Calculated properties

1. Cu2Ag3Al intermetallic (P2/m, #10): PBE average distance d_avg from Cu to the 12 nearest atoms 2.808 Å, average distance d_avg from Ag to the 12 nearest atoms 2.811 Å